Simulation summary

As4S3Se3, sheet by DFT (PBE) => theoretical smallest direct gap 0.965 eV
CdCoMnO4 [Pmmn] by PBE+U => net magnetic moment μ 0.86 μB/atom
IrPtW$_{2}$ [Pmm2] by DFT (r2SCAN) => first-shell Ir bond distance (max.) 2.825 Å
ordered SnS$_{0.5}$Se$_{1.5}$ [P$\bar{3}$m1], +1% uniaxial strain along [1-100] by PBE+D3(BJ) => direction-averaged hole mass m$_{h}$ (harmonic mean) 0.599 m_e, E(ε) − E(0) 0.704 meV/atom, uniaxial stress (tension positive) 0.923 GPa
ordered Sn$_{0.4375}$Si$_{0.5625}$ [R3m], -1.5% biaxial strain in the (0001) plane by GFN1-xTB (tight binding) => E(ε) − E(0) 3.279 meV/atom, avg. in-plane stress (+ = tension) -1.385 GPa
MgCd2SnO4 [Amm2], +2% uniaxial strain along [010], other dimensions held by optB86b-vdW => direction-averaged hole mass m$_{h}$ (harmonic mean) 0.750 m_e
Cu$_{2}$O$_{2}$Sr [I4$_{1}$/amd], -1.6% biaxial strain in the (001) plane by MACE-MPA-0 (machine-learned potential) => volume 14.8 A^3/atom
MoSe$_{3}$TeW [P3m1] by PBE+D3(BJ) => volume 20.8 A^3/atom
AsGa$_{5}$InP$_{5}$ [P3m1], +2% uniaxial strain along [0001], other dimensions held by DFT (PBE) => E(ε) − E(0) 4.029 meV/atom, uniaxial stress (tension positive) 2.857 GPa
Hf$_{2}$O$_{6}$Ti [Immm] by DFT (PBE) => theoretical electronic band gap 1.67 eV
BrClO$_{5}$Pb$_{3}$W [Cmcm], -1% biaxial strain in the (010) plane by DFT (PBE) => direction-averaged hole mass m$_{h}$ (harmonic mean) 0.861 m_e, E(ε) − E(0) 1.034 meV/atom, avg. in-plane stress (+ = tension) -0.865 GPa
N$_{3}$TaV$_{2}$ [P$\bar{6}$m2] by DFT (PBEsol) => formation energy per atom -1.33 eV/atom